{"compound": "HfSe2 on GeS", "method": "r²SCAN+rVV10 with HSE06 band edges", "remark": "this method failed a lab check: barrier for holes", "hole barrier from the lower sheet into the upper [eV]": 0.328}